Calculated properties

VGeO4 in Cmmm, (1 0 0)-oriented surface, 12.7 Å thick film by DFT (PBEsol) -> average nearest-neighbor distance ⟨dNN⟩ 1.828 Å, film thickness (nucleus to nucleus) 12.34 Å, minimum interatomic distance 1.757 Å
tungsten mononitride in P63mc, (10-10)-oriented surface, 10.0 Å thick film by DFT (PBEsol) -> average nearest-neighbor distance ⟨dNN⟩ 1.986 Å, film thickness (nucleus to nucleus) 8.693 Å, minimum interatomic distance 1.954 Å
cubic zirconium(IV) carbide, (0 0 1)-oriented surface, 4.7 Å thick film by DFT (PBEsol) -> average nearest-neighbor distance ⟨dNN⟩ 2.196 Å, film thickness (nucleus to nucleus) 2.198 Å, minimum interatomic distance 2.196 Å
ordered Ta0.75Nb0.25 in Cmmm, (0 1 0)-oriented surface, 9.4 Å thick film by DFT (PBE) -> average nearest-neighbor distance ⟨dNN⟩ 2.779 Å, film thickness (nucleus to nucleus) 6.837 Å, minimum interatomic distance 2.764 Å
InAlAsSb in P3m1, (11-20)-oriented surface, 13.0 Å thick film by DFT (PBEsol) -> average nearest-neighbor distance ⟨dNN⟩ 2.546 Å, film thickness (nucleus to nucleus) 11.44 Å, minimum interatomic distance 2.413 Å
vacancy-ordered double perovskite Cs2TeCl6 in Fm-3m, (111) surface, 12.1 Å film by DFT (PBEsol) -> average nearest-neighbor distance ⟨dNN⟩ 2.780 Å, film thickness (nucleus to nucleus) 8.947 Å, minimum interatomic distance 2.535 Å
beta-FeB in Pnma, (001) surface, 8.0 Å film by DFT (PBE) -> average nearest-neighbor distance ⟨dNN⟩ 1.911 Å, film thickness (nucleus to nucleus) 7.012 Å, minimum interatomic distance 1.658 Å
cubic strontium difluoride, (1 1 1)-oriented surface, 6.6 Å thick film by DFT (PBEsol) -> average nearest-neighbor distance ⟨dNN⟩ 2.466 Å, film thickness (nucleus to nucleus) 4.927 Å, minimum interatomic distance 2.454 Å
HfSnSe4 in P2/m, 2D form, number of layers: 3 by PBE+D3(BJ) -> average nearest-neighbor distance ⟨dNN⟩ 2.686 Å, distance between the outermost atomic planes 15.43 Å, mean interlayer distance 6.118 Å
MnZn in Pm-3m, (1 1 0)-oriented surface, 6.2 Å thick film by DFT (PBEsol) -> average nearest-neighbor distance ⟨dNN⟩ 2.547 Å, film thickness (nucleus to nucleus) 4.335 Å, minimum interatomic distance 2.545 Å
MoNiSi in F-43m, (1 1 0)-oriented surface, 3.9 Å thick film by DFT (PBEsol) -> average nearest-neighbor distance ⟨dNN⟩ 2.329 Å, film thickness (nucleus to nucleus) 2.099 Å, minimum interatomic distance 2.301 Å
lithium hexafluorostannate in P-31m, (10-10)-oriented surface, 8.7 Å thick film by r2SCAN meta-GGA -> average nearest-neighbor distance ⟨dNN⟩ 1.941 Å, film thickness (nucleus to nucleus) 7.076 Å, minimum interatomic distance 1.874 Å
TiMoP2 in Imm2, (0 1 0)-oriented surface, 9.9 Å thick film by DFT (PBE) -> average nearest-neighbor distance ⟨dNN⟩ 2.431 Å, film thickness (nucleus to nucleus) 8.429 Å, minimum interatomic distance 2.362 Å
monoclinic GaAlO3 in C2/m, (1 0 0)-oriented surface, 17.5 Å thick film by DFT (PBEsol) -> average nearest-neighbor distance ⟨dNN⟩ 1.847 Å, film thickness (nucleus to nucleus) 15.71 Å, minimum interatomic distance 1.811 Å
Na3Cl2I in P-3m1, (11-20)-oriented surface, 8.5 Å thick film by DFT (PBE) -> average nearest-neighbor distance ⟨dNN⟩ 2.793 Å, film thickness (nucleus to nucleus) 7.294 Å, minimum interatomic distance 2.707 Å
Ga2NAs in R3m, (11-20)-oriented surface, 7.2 Å thick film by DFT (PBEsol) -> average nearest-neighbor distance ⟨dNN⟩ 2.039 Å, film thickness (nucleus to nucleus) 6.386 Å, minimum interatomic distance 1.879 Å